First-principles data

| Compound | Symmetry | Case | Functional | Remark | Result |
|---|---|---|---|---|---|
| CuAu | Pm$\bar{3}$m | (110) surface, 4.3 Å thick film | WC | doubtful | near-Fermi-level density of states (DOS, window half-width ≈ 0.2 eV) 0.377 states/eV per atom |
| CoGe | Pnma | - | DFT-PBEsol | - | near-Fermi-level density of states (DOS, window half-width ≈ 0.2 eV) 0.797 states/eV per atom |
| Al$_{2}$Pt$_{3}$La | Cmcm | (110) surface, 12.7 Å thick film | SCAN+rVV10 | - | near-Fermi-level density of states (DOS, window half-width ≈ 0.2 eV) 0.500 states/eV per atom |
| Y$_{2}$LaMg$_{2}$ | Cmcm | (001) surface, 5.5 Å thick film | vdW-DF-C09 | - | near-Fermi-level density of states (DOS, window half-width ≈ 0.2 eV) 1.280 states/eV per atom |
| GaInAs$_{2}$ | R$\bar{3}$m | (11$\bar{2}$0) surface, 9.6 Å thick film | r2SCAN+SOC | - | near-Fermi-level density of states (DOS, window half-width ≈ 0.2 eV) 0.173 states/eV per atom |
| In$_{4}$Ir$_{5}$Fe | P4/mmm | (101) surface, 11.9 Å thick film | DFT-HSE06 | - | near-Fermi-level density of states (DOS, window half-width ≈ 0.2 eV) 0.355 states/eV per atom; spin polarisation of the electronic states near the Fermi level -10.63 %; highest spin moment of any atom 3.607 μ_B |
| In$_{5}$AgMg$_{4}$ | P4/mmm | (110) surface, 9.1 Å thick film | mTASK | doubtful | near-Fermi-level density of states (DOS, window half-width ≈ 0.2 eV) 0.378 states/eV per atom |
| Ru$_{5}$NbSi$_{4}$ | P4/mmm | - | DFT-r2SCAN | doubtful | near-Fermi-level density of states (DOS, window half-width ≈ 0.2 eV) 0.339 states/eV per atom |
| Nb$_{3}$Ti$_{2}$N$_{5}$ | C2/m | - | BLYP | - | near-Fermi-level density of states (DOS, window half-width ≈ 0.2 eV) 0.444 states/eV per atom |
| Ti$_{3}$GeC | Cmcm | - | DFT-HSE06 | - | near-Fermi-level density of states (DOS, window half-width ≈ 0.2 eV) 0.467 states/eV per atom |
| LaYPS | R3m | (11-20) surface, 10.1 Å film | DFT (LDA) | - | near-Fermi-level density of states (DOS, window half-width ≈ 0.2 eV) 0.407 states/eV per atom |
| In$_{2}$Ba$_{3}$Ge$_{2}$ | Immm | (100) surface, 4.5 Å thick film | DFT-r2SCAN | doubtful | near-Fermi-level density of states (DOS, window half-width ≈ 0.2 eV) 0.915 states/eV per atom |
| SnGa$_{2}$AuSr | Imm2 | - | AM05 | - | near-Fermi-level density of states (DOS, window half-width ≈ 0.2 eV) 0.317 states/eV per atom |
| B19 AuTi | Pmma | (100) surface, 4.6 Å thick film | DFT-HSE06 | - | near-Fermi-level density of states (DOS, window half-width ≈ 0.2 eV) 0.659 states/eV per atom; spin polarisation of the electronic states near the Fermi level 40.79 %; highest spin moment of any atom 1.418 μ_B |
| AuMgSr | Pnma | (010) surface, 8.9 Å thick film | DFT-HSE06 | doubtful | near-Fermi-level density of states (DOS, window half-width ≈ 0.2 eV) 0.401 states/eV per atom |
| Ni$_{3}$RuY$_{4}$ | P4/mmm | (110) surface, 4.7 Å thick film | DFT-r2SCAN | - | near-Fermi-level density of states (DOS, window half-width ≈ 0.2 eV) 0.815 states/eV per atom |
| AgScLa$_{2}$ | P4mm | (110) surface, 15.1 Å thick film | DFT-HSE06 | - | near-Fermi-level density of states (DOS, window half-width ≈ 0.2 eV) 0.983 states/eV per atom |
| RuMo$_{2}$V$_{3}$ | P4/mmm | (101) surface, 11.4 Å thick film | r2SCAN+SOC | - | near-Fermi-level density of states (DOS, window half-width ≈ 0.2 eV) 0.750 states/eV per atom |
| KRh2P2 | I4/mmm | (100) surface, 3.9 Å film | MS-B86bl | - | near-Fermi-level density of states (DOS, window half-width ≈ 0.2 eV) 0.864 states/eV per atom |
| Zn$_{2}$Pd$_{8}$Sb | C2/m | (110) surface, 3.9 Å thick film | DFT-PBEsol | doubtful | near-Fermi-level density of states (DOS, window half-width ≈ 0.2 eV) 0.532 states/eV per atom |
| Cu₂YCaGe₂(112̄0) surface | P3̄m1 | 8.4-Å-thick slab | r2SCAN+SOC | - | near-Fermi-level density of states (DOS, window half-width ≈ 0.2 eV) 0.493 states/eV per atom |
| ScGeSe3 | Cmc21 | - | rVV10 | - | near-Fermi-level density of states (DOS, window half-width ≈ 0.2 eV) 0.337 states/eV per atom |
| ZnCaGe | P$\bar{6}$2m | - | BEEF-vdW | - | near-Fermi-level density of states (DOS, window half-width ≈ 0.2 eV) 0.123 states/eV per atom |
| ZnAu$_{2}$Ca$_{2}$ | - | thin (100)-oriented layer, thickness: approx. 11 Å, indexing: ordered cell | BEEF-vdW | doubtful | near-Fermi-level density of states (DOS, window half-width ≈ 0.2 eV) 0.453 states/eV per atom |